First-principles data

## amorphous Al2O3 with 7.2 OH per nm², I atom (no bond to the surface; accepting 3 H bonds from O) of reacted SiI4 (split into I3Si (on O) and I (with no bond to the surface)), coverage 0.90 per nm²
r²SCAN+rVV10 results
remark: one small patch, and a learned potential made the glass; the surface is metastable, as it has a lower form; other products may be lower
shortest d(H···A) of the accepted O–H···A hydrogen bonds: 2.31 Å
vertical offset Δz from the highest non-H atom of the pre-adsorption surface: 0.6 Å

## (NH₂ + H)/Si(100)-(2×1) (one pair per dimer, all NH₂ on one side of the row), Br atom (no bond to the surface; accepting 2 H bonds from N) of reacted HBr (split into Br (with no bond to the surface) and H (on N)), surface coverage 0.85 nm⁻²
r²SCAN+rVV10 results
remark: other products may be lower
shortest d(H···A) of the accepted N–H···A hydrogen bonds: 2.07 Å
vertical offset Δz from the highest non-H atom of the pre-adsorption surface: 1.2 Å